DFT results

1. Li18Cu5Cl15 in Amm2: r²SCAN spectral width of the transparent region above the lowest plasmon frequency 0.00 eV, bandwidth of hyperbolic dispersion 1.31 eV, CIELAB chroma 25, L* value 50, red–green coordinate a* 5, CIELAB b* 25
2. CsAgCl3 (cesium silver chloride) in I4/mmm: r2SCAN+rVV10 spectral width of the transparent region above the lowest plasmon frequency 0.00 eV, bandwidth of hyperbolic dispersion 0.00 eV, CIELAB chroma 43, L* value 47, red–green coordinate a* 12, CIELAB b* 42
3. Cu3S2 in Pn-3m: r²SCAN spectral width of the transparent region above the lowest plasmon frequency 0.00 eV, bandwidth of hyperbolic dispersion 0.00 eV, CIELAB chroma 21, L* value 47, red–green coordinate a* -14, CIELAB b* -16
4. Na4Bi2Te (sodium bismuth telluride) in I4/mmm: r²SCAN spectral width of the transparent region above the lowest plasmon frequency 0.12 eV, bandwidth of hyperbolic dispersion 2.40 eV, CIELAB chroma 30, L* value 84, red–green coordinate a* -9, CIELAB b* 29
5. Mg2Pd4SnSi (magnesium palladium tin silicide) in P4/mmm: r²SCAN spectral width of the transparent region above the lowest plasmon frequency 0.00 eV, bandwidth of hyperbolic dispersion 0.00 eV, CIELAB chroma 31, L* value 66, red–green coordinate a* 30, CIELAB b* 8
6. LiMg2Pt3Sb3 (lithium magnesium platinum antimonide) in P3m1: r²SCAN spectral width of the transparent region above the lowest plasmon frequency 0.00 eV, bandwidth of hyperbolic dispersion 0.00 eV, CIELAB chroma 56, L* value 78, red–green coordinate a* 13, CIELAB b* 54
7. BiF4 (bismuth fluoride) in I4/mmm: r2SCAN+rVV10 spectral width of the transparent region above the lowest plasmon frequency 1.43 eV, bandwidth of hyperbolic dispersion 1.69 eV, CIELAB chroma 46, L* value 40, red–green coordinate a* 43, CIELAB b* 17
8. LuRh3 intermetallic in Pm-3m: r2SCAN+rVV10 spectral width of the transparent region above the lowest plasmon frequency 0.00 eV, bandwidth of hyperbolic dispersion 0.00 eV, CIELAB chroma 3, L* value 89, red–green coordinate a* -1, CIELAB b* 3
9. ZrCl3 (zirconium chloride) in R-3c: r2SCAN+D4 spectral width of the transparent region above the lowest plasmon frequency 2.61 eV, bandwidth of hyperbolic dispersion 2.04 eV, CIELAB chroma 45, L* value 60, red–green coordinate a* 3, CIELAB b* 44
10. ZrSCl in Pmmn: r2SCAN+rVV10 spectral width of the transparent region above the lowest plasmon frequency 0.43 eV, bandwidth of hyperbolic dispersion 1.97 eV, CIELAB chroma 26, L* value 66, red–green coordinate a* 2, CIELAB b* 26
11. NaSnS2 (sodium tin sulfide) in R-3m: r²SCAN spectral width of the transparent region above the lowest plasmon frequency 1.04 eV, bandwidth of hyperbolic dispersion 0.37 eV, CIELAB chroma 9, L* value 56, red–green coordinate a* -3, CIELAB b* -8
12. Na2Li2Cu4S5 (sodium lithium copper sulfide) in R-3m: r²SCAN spectral width of the transparent region above the lowest plasmon frequency 1.40 eV, bandwidth of hyperbolic dispersion 1.43 eV, CIELAB chroma 25, L* value 37, red–green coordinate a* 25, CIELAB b* -4
13. SrBi6Te in P4/mmm: r²SCAN spectral width of the transparent region above the lowest plasmon frequency 0.00 eV, bandwidth of hyperbolic dispersion 0.00 eV, CIELAB chroma 4, L* value 96, red–green coordinate a* -2, CIELAB b* 4
14. Sc2Zr3S7 in C2/m: r²SCAN spectral width of the transparent region above the lowest plasmon frequency 0.00 eV, bandwidth of hyperbolic dispersion 0.00 eV, CIELAB chroma 11, L* value 51, red–green coordinate a* 10, CIELAB b* 2
15. cubic perovskite SrIrO3 in Pm-3m: r²SCAN spectral width of the transparent region above the lowest plasmon frequency 0.76 eV, bandwidth of hyperbolic dispersion 0.18 eV, CIELAB chroma 20, L* value 46, red–green coordinate a* -1, CIELAB b* -20
16. CaB2C6 in P6/mmm: r2SCAN+rVV10 spectral width of the transparent region above the lowest plasmon frequency 0.00 eV, bandwidth of hyperbolic dispersion 1.03 eV, CIELAB chroma 5, L* value 76, red–green coordinate a* -1, CIELAB b* -5
17. BaCu2As2 (barium copper arsenide) in I4/mmm: r2SCAN+rVV10 spectral width of the transparent region above the lowest plasmon frequency 0.00 eV, bandwidth of hyperbolic dispersion 0.33 eV, CIELAB chroma 6, L* value 65, red–green coordinate a* 1, CIELAB b* 6
18. BaHf2S4 (barium hafnium sulfide) in P2/m: r²SCAN spectral width of the transparent region above the lowest plasmon frequency 0.00 eV, bandwidth of hyperbolic dispersion 0.56 eV, CIELAB chroma 15, L* value 43, red–green coordinate a* 12, CIELAB b* -9
19. BaAgO2 (barium silver oxide) in P4/mmm: r²SCAN spectral width of the transparent region above the lowest plasmon frequency 0.00 eV, bandwidth of hyperbolic dispersion 1.77 eV, CIELAB chroma 33, L* value 57, red–green coordinate a* 19, CIELAB b* 28
20. RbSc4Se5 (rubidium scandium selenide) in R3m: r2SCAN+rVV10 spectral width of the transparent region above the lowest plasmon frequency 0.00 eV, bandwidth of hyperbolic dispersion 0.12 eV, CIELAB chroma 20, L* value 39, red–green coordinate a* 6, CIELAB b* -19
21. Li2AuAl intermetallic in F-43m: r²SCAN spectral width of the transparent region above the lowest plasmon frequency 0.00 eV, bandwidth of hyperbolic dispersion 0.00 eV, CIELAB chroma 12, L* value 95, red–green coordinate a* -4, CIELAB b* 12
22. Li2SnBi in Fm-3m: r2SCAN+rVV10 spectral width of the transparent region above the lowest plasmon frequency 0.00 eV, bandwidth of hyperbolic dispersion 0.00 eV, CIELAB chroma 2, L* value 97, red–green coordinate a* 0.00, CIELAB b* 2
23. Sr2Cu3O5 in Immm: r²SCAN spectral width of the transparent region above the lowest plasmon frequency 0.58 eV, bandwidth of hyperbolic dispersion 2.37 eV, CIELAB chroma 20, L* value 66, red–green coordinate a* -6, CIELAB b* 19
24. YScSe2 (yttrium scandium selenide) in R-3m: r²SCAN spectral width of the transparent region above the lowest plasmon frequency 0.00 eV, bandwidth of hyperbolic dispersion 0.00 eV, CIELAB chroma 48, L* value 76, red–green coordinate a* 2, CIELAB b* 48